Calculated properties

With SOGGA11, we obtain for In1 Mg2 Zr1 (P4/mmm) a lowest zone-center optical phonon frequency (negative if imaginary) of 123.7 cm⁻¹. With GFN1-xTB (tight binding), we obtain for Al4 P5 Sc1 (I-4) a lowest zone-center optical phonon frequency (negative if imaginary) of 106.0 cm⁻¹. Calculations on Bi1 Mg1 O3 (R-3) (+2% equibiaxial strain in (10-10)) with HISS yield a lowest zone-center optical phonon frequency (negative if imaginary) of 95.97 cm⁻¹. Calculations on Br1 Ga2 I1 Te2 (Cm) (same cell size and shape as Al2Te2BrI) with rVV10 yield a lowest zone-center optical phonon frequency (negative if imaginary) of 32.17 cm⁻¹. With PET-OMat-S (machine-learned potential), we obtain for Hf1 In1 Pt1 Rh1 (I-4m2) a lowest zone-center optical phonon frequency (negative if imaginary) of 97.75 cm⁻¹. With PBEsol, we obtain for TaPd4 (I4/m) a lowest zone-center optical phonon frequency (negative if imaginary) of 119.1 cm⁻¹. Calculations on Ag1 Ga2 Zr1 (P4/mmm) (+3% biaxial strain in (001), no Poisson relaxation) with HSE06 yield a lowest zone-center optical phonon frequency (negative if imaginary) of 85.97 cm⁻¹. Calculations on C4 Si3 Ti1 (P3m1) (P = 2.5 GPa) with PBEsol yield a lowest zone-center optical phonon frequency (negative if imaginary) of 104.0 cm⁻¹, a lattice thermal conductivity at 300 K, averaged over x, y and z of 128.4 W/(m·K), a κL perpendicular to c at 300 K of 167.9 W/(m·K), a lattice contribution to the c-axis thermal conductivity at 300 K of 49.33 W/(m·K) and a lattice thermal conductivity (κxx + κyy + κzz)/3 at 300 K with one isotope per element of 145.0 W/(m·K).